Simulation summary

HSE06 gives Pb3GeSn8S8Te2Se2 in Cm a calculated band gap of 1.31 eV. r2SCAN+rVV10 predicts that Sb replacing Ge (5-fold site) in AlCu<sub>4</sub>Y<sub>2</sub>Ge<sub>3</sub> in C222, #21 (on 1 of 9 sublattice sites) has a D(E) averaged from about 0.4 eV below to about 0.4 eV above E<sub>F</sub> of 0.292 states/eV per atom. vdW-DF2 predicts that Mo<sub>5</sub>Ta<sub>3</sub> in I4/mmm, #139 has a D(E) averaged from about 0.2 eV below to about 0.2 eV above E<sub>F</sub> of 0.542 states/eV per atom. HSE06 predicts that a neutral Se vacancy (site 2 of 2) in ordered Mg<sub>0.5</sub>Cd<sub>0.5</sub>Se in Pmc2<sub>1</sub>, #26 (32-atom supercell, elemental reference states) (remark: doubtful: it includes the strain energy of another functional's geometry) has an E<sub>f</sub> of 3.37 eV. PET-MAD-S 1.6 (machine-learned potential) predicts that a neutral Nb-on-Ti antisite (site 1 of 3) in ZrTi3NbN5 in R3m (40-atom cell, from the pure elements) (remark: doubtful: the cells may differ in a second way, such as a distortion that only some of them made, so their differences needn't come from the stated change) has an E<sub>f</sub> of 1.55 eV. PBEsol gives PdLiKCl<sub>6</sub>(11-20) surface in P312, #149 (9.4 Å slab) a VBM depth below vacuum of 7.15 eV. r2SCAN gives Sc replacing Mg in dimagnesium silicate in Fd-3m, #227 (on 1 of 8 sublattice sites) a cell length a of 8.143 angstrom, a mean dopant-site bond length (CN = 6) of 2.153 angstrom and a change in cell volume per atom of 3.067 %. r2SCAN predicts that InFe<sub>2</sub>Ba<sub>3</sub>O<sub>9</sub> in P-3m1, #164 (remark: doubtful) has a DOS spin polarization near E<sub>F</sub> of 52.50 %. r2SCAN+SOC gives Ag<sub>3</sub>AuY<sub>2</sub> in P4mm, #99 (remark: doubtful: it includes the strain energy of another functional's geometry) a formation energy of -0.50 eV/atom. MN15 gives Hf replacing vanadium in Al<sub>2</sub>VB<sub>2</sub>O<sub>7</sub> in R32, #155 (on 1 of 4 sublattice sites) a calculated largest eigenvalue gap in the neighborhood of the Fermi level of 2.502 eV, a total spin moment per cell of 11 μ_B and a largest on-site spin moment of 2.619 μ_B. r2SCAN predicts that Pd<sub>4</sub>Mn(001) surface in I4/m, #87 (7.8 Å slab) (remark: not the ground state) has a surface formation energy of 1.69 J m-2. HSE06 gives a neutral Ga vacancy (5-fold site) in Ga<sub>3</sub>Zn<sub>4</sub>Ba<sub>2</sub>Si in P-4m2, #115 (simulation box of 30 atoms) a D(E) averaged from about 0.4 eV below to about 0.4 eV above E<sub>F</sub> of 0.372 states/eV per atom. PBEsol predicts that NiMoTi<sub>4</sub>(110) surface in P4/mmm, #123 (6.6 Å slab) has a D(E) averaged from about 0.2 eV below to about 0.2 eV above E<sub>F</sub> of 1.382 states/eV per atom. TPSS predicts that SnHfCd<sub>2</sub>O<sub>6</sub> in P2<sub>1</sub>/c, #14 (remark: doubtful: it includes the strain energy of another functional's geometry) has a ΔE<sub>mix</sub> vs. Pnma CdSnO<sub>3</sub> and Pnma CdHfO<sub>3</sub> of -3.974 meV/atom. r2SCAN gives a neutral Cu vacancy (site 1 of 5) in Cu<sub>7</sub>Ag in P2/m, #10 (Cu-rich environment, 32 atoms per supercell) an E<sub>f</sub> of 1.22 eV. r2SCAN gives the (010) surface of RaCoN3 in C2/m (4.5 Å film) a surface formation energy of 0.42 J m-2. PBEsol predicts that Ni substituting for Ir (site 3 of 4) in V2IrCoGe2 in Pm (1 in 8) has a substitution energy E<sub>sub</sub> of 0.45 eV. HSE06 predicts that Mn<sub>3</sub>NaO<sub>6</sub> in C2/m, #12 (remark: doubtful) has a calculated occupied-unoccupied gap of 1.318 eV. r2SCAN predicts that Ga replacing Zn (site 1 of 3) in Zn<sub>4</sub>PdBa<sub>2</sub>Ge<sub>3</sub> in C222, #21 (on 1 of 12 sublattice sites) has a D(E) averaged from about 0.4 eV below to about 0.4 eV above E<sub>F</sub> of 0.248 states/eV per atom. r2SCAN gives Ni substituting for Mn in Heusler MnFe2Al in Fm-3m (1 in 8) (remark: not the ground state) a D(E) averaged from about 0.4 eV below to about 0.4 eV above E<sub>F</sub> of 0.983 states/eV per atom, a DOS spin polarization near E<sub>F</sub> of -52.44 %, a total spin moment per cell of 60.35 μ_B and a largest on-site spin moment of 2.818 μ_B. mBEEF gives Sc13Ag13S2O24 in P-1 (far pair) a calculated largest eigenvalue gap in the neighborhood of the Fermi level of 2.441 eV and a calculated occupied-unoccupied gap of 2.441 eV. HSE06 gives a neutral Au interstitial in AuRbS<sub>2</sub>O<sub>8</sub> in P-1, #2 (simulation box of 36 atoms) a calculated largest eigenvalue gap in the neighborhood of the Fermi level of 2.120 eV, a calculated occupied-unoccupied gap of 2.103 eV, a total spin moment per cell of 1 μ_B and a largest on-site spin moment of 0.543 μ_B. r2SCAN predicts that PdSc<sub>3</sub>Ge<sub>3</sub>(100) surface in C2/m, #12 (9.5 Å slab) has a WF of 3.71 eV. PBEsol gives MnFeAs in P-62m a D(E) averaged from about 0.4 eV below to about 0.4 eV above E<sub>F</sub> of 0.659 states/eV per atom, a DOS spin polarization near E<sub>F</sub> of -52.22 % and a largest on-site spin moment of 2.957 μ_B. As measured, MnFeAs (P4/nmm) has an ordered moment of 3.6 μB (for Mn, neutron diffraction).